RPA@r2SCAN predicts that LiScPdGe (P4/nmm, #129) has a ΔE relative to the F-43m configuration of 269.5 meV atom⁻¹.
SCAN predicts that Sc6AlGaO (P42/mmc) (remark: doubtful: it includes the strain energy of another functional's geometry) has a ΔE relative to the F-43m configuration of 0.045 meV atom⁻¹.